{"formula": "LaGaN", "sg": "#63", "xc": "DFT-r2SCAN", "(ρλ)_max (worst transport axis) [×10⁻¹⁶ Ω m²]": 127}
{"formula": "La6Rh3Zn", "sg": "#11", "xc": "DFT-r2SCAN", "(ρλ)_max (worst transport axis) [×10⁻¹⁶ Ω m²]": 56.8}